compound  symmetry  functional  V/N [A^3/atom]
TaSi<sub>2</sub>C<sub>3</sub>  P6<sub>3</sub>mc  HSE06  11.6